Computed values

BaTi5O11 (P21/c)
functional: r²SCAN+U
shear modulus: 72 GPa
Young's modulus: 186 GPa

LiHo3GeS7 (P6_3)
functional: r²SCAN
formation energy: -1.82 eV per atom

Tl2BaO2 (R-3m)
functional: r²SCAN
shear modulus: 11 GPa
Young's modulus: 30 GPa

SrCa2Sb2 (P-3m1)
functional: HSE
calculated least direct gap: 2.38 eV

DyZnAl (P6_3/mmc)
functional: r²SCAN
formation energy: -0.51 eV per atom

ZnBe3Te4 (I-42m), (110) surface
functional: r²SCAN
surface energy: 0.40 J/m²

GaSnO3 (P-31m)
functional: r²SCAN
density: 5.34 g/cm³
energy above competing phases: 147 meV/atom
cohesive energy: 4.66 eV/atom

ThIrBi (F-43m)
functional: derived from the RPA on a second structure type (on r²SCAN's orbitals)
absolute RPA energy difference from the ZrBeSi-type form: 352 meV per atom

delafossite CuCrO2
functional: DFT (HSE06)
band gap of the HSE06 run from which G0W0 starts: 3.27 eV

Cd5OS4 (I-4m2)
functional: r²SCAN+rVV10
volume: 22.8 Å³ per atom

DyNiAl (P-62m)
functional: r²SCAN
density: 7.72 g/cm³
energy above competing phases: 7 meV/atom
states at Fermi level: 0.78 per eV per atom

NaLa(CO3)2 (Pmc2_1)
functional: r²SCAN+rVV10
formation energy: -2.32 eV per atom